First-principles data

At the HSE06 level, Li2AcGaSe3S [No. 8] shows an average volume per atom of 23 Å³ per atom.
At the r²SCAN level, AuInSb2 [No. 123] (remark: doubtful) shows a mean Fermi speed of 8.460 10⁵ m/s.
At the r²SCAN level, RbCdSbF6 [No. 149] shows a computed smallest direct gap of 4.279 eV.
According to PBEsol, CaAuZn2Pb [No. 107] (remark: without LO-TO splitting) has an ω_max(Γ) of 160 cm-1.
At the MS2 level, LiSnF3 [No. 160] shows a computed band gap of 3.7 eV.
According to PBEsol, CaRuO4F [C2/m] has an E_f of -1.7 eV/atom.
At the r²SCAN+rVV10 level, MoMnIrNi [No. 47] (remark: doubtful) shows a density of states within about 0.2 eV of the Fermi energy of 0.438 states/eV per atom, a mean Fermi speed of 4.558 10⁵ m/s, a DOS spin polarization near EF of -38.92 % and a maximum atom-resolved spin moment of 3.048 μB.
At the r²SCAN level, BaMoSbO6 [No. 149] shows an E_f of -2.2 eV/atom.
According to MACE-MPA-0 (machine-learned potential), V7Ru [No. 229] has a bulk modulus of 207 GPa.
At the r²SCAN level, Be2HgZnTe4 [No. 156] shows an E_f of -0.3 eV/atom.
At the r²SCAN level, K2MgGeO4 [No. 82] shows a directional harmonic mean hole mass ⟨1/mh*⟩⁻¹ of 3.584 m₀.
According to vdW-DF-cx, TaAu [No. 65] has a density of states within about 0.4 eV of the Fermi energy of 0.759 states/eV per atom.
According to PBEsol, NaBa2CsCl6 [No. 146] has an average electron effective mass of 0.45 m₀.
According to PBEsol, Zn2GeSiAs4 [I-4] has a directional harmonic mean hole mass ⟨1/mh*⟩⁻¹ of 0.112 m₀, a G_VRH of 42.20 GPa, a VRH-averaged elastic modulus E of 105.8 GPa, an elastic modulus C11 of 110.7 GPa, an elastic modulus C12 of 51.63 GPa and an elastic modulus C13 of 52.97 GPa.
According to PBEsol, ZnCd4S2Te3 [No. 160] (remark: without LO-TO splitting) has an ω_max(Γ) of 302 cm-1.
At the r²SCAN+D3(BJ) level, Ag2ZrCl6 [No. 148] (+2% biaxial strain in the (0001) plane, other dimensions held) shows a mean NN distance of 2.509 Å, a shortest Zr–X distance (X in the first shell) of 2.480 Å and a maximum distance from Zr to its first-shell neighbors of 2.480 Å.
According to r²SCAN, In5N2As3 [No. 44] has a minimum optical phonon frequency ω_min at the Γ point (imaginary modes negative) of 47.07 cm-1.
According to LDA, Cd2ZnF6 [No. 164] (remark: doubtful: it includes the strain energy of another functional's geometry) has an E_f of -2.2 eV/atom.
According to rVV10, Ge2Te3 [No. 166] (remark: without LO-TO splitting) has an ω_max(Γ) of 164 cm-1.
At the MS-PBEl level, LuScCS [No. 160] shows an average volume per atom of 16 Å³ per atom.
According to PET-OMat-S (machine-learned potential), BSiPN4 [No. 146] (remark: without LO-TO splitting) has an ω_max(Γ) of 1358 cm-1.
According to HISS, WRuNi2 [I-4m2] has a density of states within about 0.2 eV of the Fermi energy of 0.427 states/eV per atom, a mean Fermi speed of 5.353 10⁵ m/s, a G_VRH of 127.7 GPa, a VRH-averaged elastic modulus E of 337.5 GPa, an elastic modulus C11 of 404.7 GPa and an elastic modulus C12 of 253.7 GPa.
According to r²SCAN+SOC, CuAl2-type Ta2Ni has a density of states within about 0.2 eV of the Fermi energy of 0.874 states/eV per atom.
At the r²SCAN level, Cd3Zn2Te5 [No. 160] (-1.5% uniaxial strain along [11-20]) shows a minimum optical phonon frequency ω_min at the Γ point (imaginary modes negative) of 22.03 cm-1.
According to rVV10, W2Mo2Se7S [No. 1] has a maximum zone-centre vibrational frequency of the computational cell of 363.8 cm-1 and an E_mix (ref. WMoSe4 and WMoS4, both Cm) of -0.005 meV atom⁻¹.
According to SCAN+rVV10, Sc3ZnAl2 [P4/mmm] (+3% biaxial strain in the (110) plane, other dimensions held) has a computed band gap of 0.0 eV.
According to LDA, AlBr2I [No. 2] (at 6 GPa) has a minimum optical phonon frequency ω_min at the Γ point (imaginary modes negative) of 65.92 cm-1.
According to PBEsol, MgMnNi4Au2N2 [No. 139] (-3% biaxial strain in the (100) plane, other dimensions held) (remark: not the ground state) has a total magnetic moment per atom of 0.3 μB/atom.
At the HSE06 level, AgIn2AsSe2 [No. 119] shows a computed band gap of 0.6 eV.
At the PET-OMAD-S (machine-learned potential) level, Ta2O5 [No. 59] (-0.8% biaxial strain in the (100) plane) (remark: doubtful) shows an E_strain of 2.642 meV atom⁻¹ and an average in-plane stress (tensile positive) of -3.890 GPa.
At the r²SCAN level, Sr3PdAs4 [No. 71] shows a minimum optical phonon frequency ω_min at the Γ point (imaginary modes negative) of 50.43 cm-1.
At the LDA level, ilmenite-type NaMnCl3 (-1.5% biaxial strain in the (11-20) plane) shows a maximum atom-resolved spin moment of 4.598 μB.